Simulation summary

When an O atom (bonded to 1 In, 1 Ga and 1 Zn at 1.84 to 2.06 Å) in amorphous In-Ga-Zn-O (In:Ga:Zn = 1:2:1) (sample 8, generated by quenching, no defect introduced) is calculated with r2SCAN with semicore states (remark: such values missed their lab check; a learned potential made the glass), the quadrupole coupling C_Q of ¹⁷O is 5.22 MHz.

When an O atom (bonded to 1 Ga and 3 Zn at 1.86 to 2.11 Å) in amorphous In-Ga-Zn-O (In:Ga:Zn = 1:3:6) (sample 8, generated by quenching, no defect introduced) is calculated with LAK on r2SCAN geometries (remark: such values missed their lab check; a learned potential made the glass), the quadrupole coupling C_Q of ¹⁷O is -2.11 MHz.

When an O atom (bonded to 2 In and 2 Zn; 3.54 Å from the defect) at an O vacancy with one H 2.0 Å away (charge -1; as H on metal; the missing O was bonded to 1 In and 3 Zn; the metals nearest to the vacant site are In at 1.6 Å, Zn at 1.9 Å, Zn at 2.1 Å, Zn at 2.6 Å and Zn at 3.3 Å) in amorphous InZnO_x (In/Zn = 1/1) is calculated with HSE06 on r2SCAN geometries (remark: such values missed their lab check; a learned potential made the glass; it may ionize in a larger cell; metals trap two of the electrons, and in HSE06 such forms are almost never as stable as charge +1; the sign means little, as η is near 1), the quadrupole coupling C_Q of ¹⁷O is 1.74 MHz.

When an O atom (bonded to 1 In and 3 Zn at 1.91 to 2.08 Å) in amorphous InZnO_x (In/Zn = 1/2) (sample 7, generated by quenching, no defect introduced) is calculated with r2SCAN with semicore states (remark: such values missed their lab check; a learned potential made the glass), the quadrupole coupling C_Q of ¹⁷O is -1.07 MHz.

When an O atom (bonded to 3 In; 2.70 Å from the defect) at interstitial H (charge -1; as a hydroxyl; nearest metals In at 2.6 Å, In at 2.8 Å, In at 2.8 Å, In at 2.8 Å and Ga at 2.8 Å) in amorphous In-Ga oxide (In:Ga = 2:1) is calculated with HSE06 on r2SCAN geometries (remark: such values missed their lab check; a learned potential made the glass; metals trap two of the electrons, and in HSE06 such forms are almost never as stable as charge +1; includes a lasting rearrangement of the glass), the quadrupole coupling C_Q of ¹⁷O is 5.77 MHz.

When an O atom (bonded to 3 In and 1 Zn at 2.09 to 2.19 Å) in amorphous In-Ga-Zn-O (In:Ga:Zn = 3:1:1) (sample 6, generated by quenching, no defect introduced) is calculated with LAK on r2SCAN geometries (remark: such values missed their lab check; a learned potential made the glass), the quadrupole coupling C_Q of ¹⁷O is -1.69 MHz.

We ran HSE06 on r2SCAN geometries on an O atom (bonded to 3 In; 3.42 Å from the defect) at an O vacancy holding one H (charge +1; as H on metal; the missing O was bonded to 3 In and 1 Zn; nearest metals In at 2.0 Å, In at 2.3 Å, Zn at 2.6 Å, In at 2.7 Å and In at 3.6 Å) in amorphous InZnO_x (In/Zn = 1/3) (remark: such values missed their lab check; a learned potential made the glass) and found that its quadrupole coupling C_Q of ¹⁷O is 4.95 MHz.

When an O atom (bonded to 2 Ga and 2 Zn; 3.95 Å from the defect) at interstitial H (charge -1; as a hydroxyl; nearest metals Ga at 2.3 Å, Zn at 2.4 Å, Ga at 2.6 Å, Ga at 3.1 Å and Zn at 3.2 Å) in amorphous GaZnO_x (Ga/Zn = 5/1) is calculated with LAK on r2SCAN geometries (remark: such values missed their lab check; a learned potential made the glass; metals trap two of the electrons), the quadrupole coupling C_Q of ¹⁷O is -3.22 MHz.

We ran HSE06 on r2SCAN geometries on an O atom (bonded to 3 In and 1 Zn; 2.98 Å from the defect) at interstitial H (charge +1; as a hydroxyl; nearest metals In at 2.6 Å, Ga at 2.7 Å, In at 2.7 Å, In at 3.3 Å and In at 3.4 Å) in amorphous In-Ga-Zn-O (In:Ga:Zn = 10:1:1) (remark: such values missed their lab check; a learned potential made the glass; includes a lasting rearrangement of the glass) and found that its quadrupole coupling C_Q of ¹⁷O is -4.49 MHz.

When an O atom (bonded to 1 Ga and 2 Zn; 2.86 Å from the defect) at an O vacancy with one H 4.0 Å away (charge -1; as H on metal; the missing O was bonded to 1 In, 1 Ga and 1 Zn; the metals nearest to the vacant site are Ga at 1.4 Å, In at 1.7 Å, Zn at 2.2 Å, Zn at 3.3 Å and In at 3.5 Å) in amorphous InGaZnO4 is calculated with LAK on r2SCAN geometries (remark: such values missed their lab check; a learned potential made the glass; metals trap two of the electrons, and in HSE06 such forms are almost never as stable as charge +1), the quadrupole coupling C_Q of ¹⁷O is 5.35 MHz.

We ran LAK on r2SCAN geometries on an O atom (bonded to 1 In, 1 Ga and 1 Zn; 3.18 Å from the defect) at interstitial H (charge +1; as a hydroxyl; nearest metals Zn at 2.4 Å, In at 2.7 Å, In at 2.7 Å, Zn at 2.9 Å and Zn at 3.0 Å) in amorphous In-Ga-Zn-O (In:Ga:Zn = 2:1:3) (remark: such values missed their lab check; a learned potential made the glass) and found that its quadrupole coupling C_Q of ¹⁷O is 4.05 MHz.

When an O atom (bonded to 2 In and 1 Ga; to 1 In and 2 Ga without the defect; 3.24 Å from the defect) at an O vacancy with two H 3.9 and 4.1 Å away (charge 0; as two H on metals; the missing O was bonded to 3 Ga; the metals nearest to the vacant site are Ga at 2.1 Å, Ga at 2.1 Å, Ga at 2.8 Å, Ga at 2.9 Å and Ga at 2.9 Å) in amorphous In-Ga oxide (In:Ga = 1:5) is calculated with LAK on r2SCAN geometries (remark: such values missed their lab check; a learned potential made the glass; includes a lasting rearrangement of the glass), the quadrupole coupling C_Q of ¹⁷O is 4.58 MHz.